{"formula": "TiFeBe2", "sg": "Fm-3m", "xc": "r2SCAN", "density [g/cm3]": 4.63, "energy above the lowest-energy combination of other phases [meV/atom]": 166, "cohesive energy [eV/atom]": 4.35, "Fermi-level density of states [per eV per atom]": 0.37}
{"formula": "Li5Fe7O12", "sg": "C2", "xc": "HSE06", "net magnetic moment μ [Bohr magnetons per atom]": 0.5}
{"formula": "(10-10)-oriented HoMgCd surface", "sg": "P-62m", "xc": "r2SCAN", "surface energy γ [J m-2]": 1.1}
{"formula": "Sc2O", "sg": "I4_1/amd", "xc": "r2SCAN", "elongation of the equilibrium morphology": 1, "flatness of the minimum-surface-energy crystal shape": 1.067, "area fraction of the dominant facet family in the Wulff shape [%]": 33, "area-averaged γ of the equilibrium crystal shape (ECS) [J m-2]": 1.36, "5 nm particle formation energy [eV/atom]": -1.971, "sphericity of the Wulff shape": 0.92}
{"formula": "AlSiCN", "sg": "P3m1", "xc": "PBEsol", "net magnetic moment μ [Bohr magnetons per atom]": 0.0}
{"formula": "PdP4F12", "sg": "I-43m", "case": "H_i", "xc": "the study of a defect (r²SCAN+rVV10, against HSE06's band edges)", "defect formation energy E_f (EF at midgap, most favorable chemical potentials) [eV]": 2.14}
{"formula": "(2 0 1)-oriented NaCu3Sb2 surface", "sg": "C2/m", "xc": "r2SCAN", "WF [eV]": 4.0}
{"formula": "HfZr3S6", "sg": "C2/m", "xc": "r²SCAN+rVV10", "density [g/cm3]": 5.34, "energy above the lowest-energy combination of other phases [meV/atom]": 4, "cohesive energy [eV/atom]": 6.17, "Fermi-level density of states [per eV per atom]": 0.43}
{"formula": "periclase (magnesia)", "xc": "derived from HSE06, and from the study of self-trapping (r²SCAN, with the carrier's self-interaction removed), with any spin-orbit correction", "calculated separation of the self-trapped hole level from the CBM (any SOC correction included in the gap) [eV]": 5.44}
{"formula": "Zr4PtGa", "sg": "I422", "xc": "r2SCAN", "bulk elastic modulus [GPa]": 128}
{"formula": "Ge5As2Te8", "sg": "P-3m1", "xc": "r²SCAN+D4", "calculated energy gap [eV]": 0.1}
{"formula": "copper manganese arsenide", "sg": "Pnma", "case": "C_i", "xc": "r2SCAN", "remark": "may include the filling of a band", "interstitial carbon binding energy [eV]": -3.21}
{"formula": "InAsS", "sg": "P2_1/m", "xc": "r²SCAN+rVV10", "bulk elastic modulus [GPa]": 36}
{"formula": "SrReN3", "sg": "C2/c", "xc": "r2SCAN", "shear modulus G [GPa]": 32, "Young's modulus (Y) [GPa]": 83}
{"formula": "BaGa2B2O7", "sg": "Cmcm", "case": "(100) surface", "xc": "r2SCAN", "surface energy γ [J m-2]": 1.1}
{"formula": "CaAl2As2O7", "sg": "R32", "xc": "the study of doping limits (r²SCAN, against HSE06's band edges)", "n-type doping limit below the conduction band minimum [eV]": 1.66, "p-type Fermi level limit above Ev [eV]": 1.16}
{"formula": "ScCu3Al2", "sg": "P-3m1", "xc": "r2SCAN", "net magnetic moment μ [Bohr magnetons per atom]": 0.0}
{"formula": "(0001)-oriented BiIr2O6 surface", "sg": "P-31m", "xc": "r²SCAN+rVV10", "remark": "may be polar", "surface energy γ [J m-2]": 0.9}
{"formula": "(0 1 0)-oriented MgNiGeO4 surface", "sg": "Pnma", "xc": "r²SCAN+U", "surface energy γ [J m-2]": 1.5}
{"formula": "BaMn3O6", "sg": "P21/c", "xc": "r2SCAN", "net magnetic moment μ [Bohr magnetons per atom]": 0.0}
{"formula": "MgHg3S4", "sg": "P-43m", "xc": "HSE06", "net magnetic moment μ [Bohr magnetons per atom]": 0.0}
{"formula": "SrP3", "sg": "C2/m", "case": "(20-1) surface", "xc": "r2SCAN", "surface energy γ [J m-2]": 0.5}
{"formula": "dirubidium disulfide", "sg": "P-62m", "xc": "r²SCAN+rVV10", "bulk elastic modulus [GPa]": 20}
{"formula": "(3 1 0)-oriented AcAlO3 surface", "sg": "Pm-3m", "xc": "r²SCAN+rVV10", "surface energy γ [J m-2]": 2.0}